Simulation summary

1. tetragonal Hf1 Mo1 Si4 Ta4 (P4/m, No. 83): LDA+SOC D(E) averaged from about 0.2 eV below to about 0.2 eV above E$_F$ 0.607 states/eV per atom
2. rhombohedral C1 Nb2 Se2 (R-3m, No. 166), (0001) in-plane biaxial strain of -2%: r2SCAN+D3(BJ) (remark: doubtful: the average over energy may be far from the value at the Fermi level itself, and can even change the other way) D(E) averaged from about 0.2 eV below to about 0.2 eV above E$_F$ 0.198 states/eV per atom
3. tetragonal Au1 Fe1 Rh1 (P4/nmm, No. 129): PBEsol+SOC D(E) averaged from about 0.2 eV below to about 0.2 eV above E$_F$ 1.007 states/eV per atom, highest spin moment of any atom 2.742 μB, largest orbital moment magnitude on any atom 0.052 μB
4. Pd5PtC2 (C2): DFT-PBEsol D(E) averaged from about 0.2 eV below to about 0.2 eV above E$_F$ 0.465 states/eV per atom
5. tetragonal Mn4 Ni1 Ta5 (P4/mmm, No. 123), (001) in-plane biaxial strain of +2%: GAM D(E) averaged from about 0.2 eV below to about 0.2 eV above E$_F$ 0.644 states/eV per atom, ΔE vs. the undeformed cell 13.58 meV/atom, average in-plane stress (tensile positive) 7.698 GPa
6. tetragonal Co1 Cu1 In1 (I4mm, No. 107), under an applied pressure of 8 GPa: N12 D(E) averaged from about 0.2 eV below to about 0.2 eV above E$_F$ 0.565 states/eV per atom, Fermi-surface average of v$_F$ 3.491 10⁵ m/s
7. tetragonal Ge1 Mn4 Si1 W2 (P4/mmm, No. 123): BEEF-vdW D(E) averaged from about 0.2 eV below to about 0.2 eV above E$_F$ 0.441 states/eV per atom
8. tetragonal Bi2 Fe1 O6 Sc1 (P4/mmm, No. 123), cell parameters taken from Bi$_2$FeAlO$_6$: PBEsol+SOC D(E) averaged from about 0.2 eV below to about 0.2 eV above E$_F$ 0.430 states/eV per atom, highest spin moment of any atom 1.289 μB, largest orbital moment magnitude on any atom 0.096 μB
9. tetragonal Cu1 Pt8 (I4/mmm, No. 139), cell parameters taken from Rh$_8$Cu: DFT (r2SCAN) D(E) averaged from about 0.2 eV below to about 0.2 eV above E$_F$ 0.969 states/eV per atom, G$_{VRH}$ 122.8 GPa, isotropic Young's modulus in the Voigt–Reuss–Hill (VRH) scheme 335.8 GPa, c$_{11}$ 611.0 GPa, c$_{12}$ 289.0 GPa, c$_{13}$ 368.2 GPa
10. trigonal C2 Ta1 Ti3 Tl2 (P3m1, No. 156), under an applied pressure of 6 GPa: DFT-PBEsol D(E) averaged from about 0.2 eV below to about 0.2 eV above E$_F$ 0.352 states/eV per atom
11. Sc4SnSe3 (Cmmm): MS2 D(E) averaged from about 0.2 eV below to about 0.2 eV above E$_F$ 0.437 states/eV per atom
12. monoclinic Ge1 Sn1 (C2/m, No. 12), (001) in-plane biaxial strain of +1.6%: DFT-PBEsol D(E) averaged from about 0.2 eV below to about 0.2 eV above E$_F$ 0.051 states/eV per atom, ΔE vs. the undeformed cell 4.004 meV/atom, average in-plane stress (tensile positive) 1.468 GPa